First-principles data

Formula  Space group  Case  experimental value  Theory  Remark  Result
ZnRh2Hf  No. 123  -  -  DFT (PBEsol)  -  product of resistivity and electron mean free path in the ab plane 39.19 10⁻¹⁶ Ω m²; out-of-plane (c-axis) ρλ product 31.89 10⁻¹⁶ Ω m²; νH 0.314; vL (polycrystal) 5.024 km/s; polycrystalline shear wave velocity 2.617 km/s; ΘD (elastic) 355.2 K
Li3Mg2BiO6  C2/m  -  -  DFT (PBEsol)  -  volume 10.0 Å3/atom
Sn2PtSrSi  No. 107  -  -  DFT (PBEsol)  -  ΔHf -0.66 eV/atom
CoLaBaO4  No. 107  -  -  DFT (PBEsol)  -  volume 13.7 Å3/atom
SnSSe  P63mc  -  -  HSE06+D3(BJ)  -  calculated Eg (direct) 1.744 eV
AgCuCdSiSe4  I-4  -  -  DFT (r2SCAN)  -  volume 23.9 Å3/atom
Ga2Sr3O6  No. 139  -  -  DFT (PBEsol)  -  calculated Eg (direct) 2.017 eV
Pt5PdSi3  Amm2  -  -  DFT (PBEsol)  -  DOS near EF (about ±0.2 eV) 0.211 states/eV per atom; Hill-averaged shear modulus GH 49.38 GPa; Young's modulus (Voigt–Reuss–Hill average) 138.2 GPa; νH 0.400; vL (polycrystal) 4.426 km/s; polycrystalline shear wave velocity 1.808 km/s
Ti2FeIr2PdAl2  P-4m2  -  -  HSE12s  doubtful  volume 14.2 Å3/atom
2H-MoTe2  No. 194  sheared by +1.5% between the [1-100] and [0001] axes  unstrained MoTe2 (2H, P63/mmc): band gap = 1.0 eV (indirect, bulk)  HSEsol  -  calculated Eg 1.16 eV
CdAs2  I4122  -  -  DFT (r2SCAN)  without LO-TO splitting  highest optical phonon frequency at Γ 255 cm-1
Bi4Sb2Se3  P-3m1  -  -  TASK  -  hole effective mass (harmonic mean over directions) 0.193 m0
CsRbCd2P2  P4mm  -  -  PET-MAD-S 1.6+D3(BJ) (machine-learned potential)  without LO-TO splitting  highest optical phonon frequency at Γ 248 cm-1
Hg4BeSe5  No. 82  -  -  N12  without LO-TO splitting  highest optical phonon frequency at Γ 471 cm-1
Ti2PbSrO6  No. 25  -  -  PET-OMat-S (machine-learned potential)  doubtful: it relaxed to a cell whose proportions differ from the given one's by over 8%  Hill-averaged shear modulus GH 42.13 GPa; Young's modulus (Voigt–Reuss–Hill average) 102.8 GPa; νH 0.220; vL (polycrystal) 4.490 km/s; polycrystalline shear wave velocity 2.692 km/s; ΘD (elastic) 368.8 K
IrNaS2  No. 164  -  -  GW (G₀W₀@HSE06)  -  calculated Eg 2.40 eV